compound & space group & functional & distance to the convex hull [meV/atom] & cohesive energy [eV atom⁻¹] & ρ [g/cm^3] \\
\hline
Ba$_2$NF & #227 & r2SCAN & 0.0 & 4.40 & 5.58 \\